Calculated properties

Ca and Ge co-doped wurtzite AlN (4.17% and 4.17% of cation sites, respectively), 0 GPa, Al44Ca2Ge2N48 quasirandom supercell, single configuration, one polar domain by hybrid DFT (HSE06) (remark: the same calculation in r2SCAN+rVV10 missed its lab check) → piezoelectric strain constant d33 5.6 pm/V, piezoelectric strain constant d31 -2.3 pm/V, piezoelectric strain constant d15 -3.0 pm/V, effective piezoelectric coefficient d33,f of a clamped film along c 4.19 pm/V
Y-substituted wurtzite Al0.75Sc0.25N (8.33% cation-site substitution), 0 GPa, Al32Sc12Y4N48 quasirandom supercell, single configuration, one polar domain by DFT (r2SCAN) (remark: the same calculation in r2SCAN+rVV10 missed its lab check) → piezoelectric strain constant d33 17.8 pm/V, piezoelectric strain constant d31 -6.7 pm/V, piezoelectric strain constant d15 -3.1 pm/V, effective piezoelectric coefficient d33,f of a clamped film along c 10.24 pm/V
Zn and Zr co-doped wurtzite Al0.75Sc0.25N (8.33% and 8.33% of cation sites, respectively), 0 GPa, Al28Sc12Zr4Zn4N48 quasirandom supercell, single configuration, one polar domain by DFT (LDA) (remark: the same calculation in r2SCAN+rVV10 missed its lab check) → piezoelectric strain constant d33 35.9 pm/V, piezoelectric strain constant d31 -12.9 pm/V, piezoelectric strain constant d15 -3.3 pm/V, effective piezoelectric coefficient d33,f of a clamped film along c 16.25 pm/V
wurtzite Al0.67Sc0.33N alloyed with Hf at 2.08% of the metal sites and C at 2.08% of the non-metal sites, 0 GPa, Al31Sc16HfCN47 quasirandom supercell, single configuration, one polar domain by DFT (LDA) (remark: the same calculation in r2SCAN+rVV10 missed its lab check) → piezoelectric strain constant d33 40.4 pm/V, piezoelectric strain constant d31 -13.9 pm/V, piezoelectric strain constant d15 -2.1 pm/V, effective piezoelectric coefficient d33,f of a clamped film along c 17.99 pm/V
polar orthorhombic (Pca21) HfO2 with Nb on 12.5% of the cation sites and N on 6.25% of the anion sites, no applied stress, random alloy modelled by one Hf28Nb4O60N4 SQS, single-domain, axis convention: 1 the longest axis, 3 parallel to P on the fluorite-referenced branch by hybrid DFT (HSE06) (remark: not checked against measurements) → piezoelectric strain constant d33 -1.0 pm/V, piezoelectric strain constant d31 -5.3 pm/V, piezoelectric strain constant d32 -1.6 pm/V, piezoelectric strain constant d15 -5.2 pm/V, piezoelectric strain constant d24 6.2 pm/V, effective piezoelectric coefficient d33,f of a clamped film along c -2.78 pm/V
As-doped wurtzite GaN (2.08% anion substitution), relaxed lattice, Ga48N47As simulation cell, single ferroelectric domain by DFT (r2SCAN) (remark: the same calculation in r2SCAN+rVV10 missed its lab check) → piezoelectric strain constant d33 2.4 pm/V, piezoelectric strain constant d31 -1.2 pm/V, piezoelectric strain constant d15 -2.8 pm/V, effective piezoelectric coefficient d33,f of a clamped film along c 1.77 pm/V
polar orthorhombic (Pca21) HfO2 with Pb on 3.12% of the cation sites and compensating vacancies on 1.56% of the O sites, stress-free, one quasi-random Hf31PbO63 cell, single domain, axis 1 the long one and 3 along the polarization as counted from fluorite by DFT (LDA) (remark: not checked against measurements) → piezoelectric strain constant d33 -2.4 pm/V, piezoelectric strain constant d31 -1.5 pm/V, piezoelectric strain constant d32 -2.5 pm/V, piezoelectric strain constant d15 -1.6 pm/V, piezoelectric strain constant d24 7.4 pm/V, effective piezoelectric coefficient d33,f of a clamped film along c -3.74 pm/V
Y-substituted wurtzite Al0.67Sc0.33N (16.7% cation-site substitution), 0 GPa, Al24Sc16Y8N48 quasirandom supercell, single configuration, one polar domain by DFT (r2SCAN) (remark: the same calculation in r2SCAN+rVV10 missed its lab check) → piezoelectric strain constant d33 37.2 pm/V, piezoelectric strain constant d31 -13.8 pm/V, piezoelectric strain constant d15 -2.5 pm/V, effective piezoelectric coefficient d33,f of a clamped film along c 16.52 pm/V
ZrO2 in the polar orthorhombic Pca2_1 structure with Y replacing 12.5% and Ge replacing 6.25% of the cations, charge-balanced by vacancies on 3.12% of the O sites, no applied stress, random alloy modelled by one Zr26Y4Ge2O62 SQS, single-domain, axis convention: 1 the longest axis, 3 parallel to P on the fluorite-referenced branch by DFT (LDA) (remark: not checked against measurements; the polar phase is strongly distorted; functionals disagree widely) → piezoelectric strain constant d33 -5.4 pm/V, effective piezoelectric coefficient d33,f of a clamped film along c -3.84 pm/V
wurtzite AlN with 33.3% Sc on the cation sublattice, the Sc atoms occupying only every other basal plane, relaxed lattice, Al32Sc16N48 simulation cell, single ferroelectric domain by hybrid DFT (HSE06) → piezoelectric strain constant d33 14.6 pm/V, piezoelectric strain constant d31 -5.6 pm/V, piezoelectric strain constant d15 -3.1 pm/V, effective piezoelectric coefficient d33,f of a clamped film along c 8.34 pm/V
ferroelectric Pca21-phase ZrO2 with uncompensated V_O (3.12% of O sites), fully relaxed Zr32O62 supercell, single-domain, x_1 along the long axis and x_3 along P, with P referenced to fluorite by r²SCAN+rVV10 (remark: not checked against measurements) → piezoelectric strain constant d33 -4.5 pm/V, piezoelectric strain constant d31 -1.5 pm/V, piezoelectric strain constant d32 -2.9 pm/V, piezoelectric strain constant d15 -2.6 pm/V, piezoelectric strain constant d24 8.1 pm/V, effective piezoelectric coefficient d33,f of a clamped film along c -6.04 pm/V
wz-GaN with Hf and compensating vacancies on 12.5% and 4.17% of the cation lattice sites, respectively, 0 GPa, Ga40Hf6N48 quasirandom supercell, single configuration, one polar domain by DFT (r2SCAN) (remark: the same calculation in r2SCAN+rVV10 missed its lab check) → piezoelectric strain constant d33 6.2 pm/V, piezoelectric strain constant d31 -2.2 pm/V, piezoelectric strain constant d15 -2.8 pm/V, effective piezoelectric coefficient d33,f of a clamped film along c 4.69 pm/V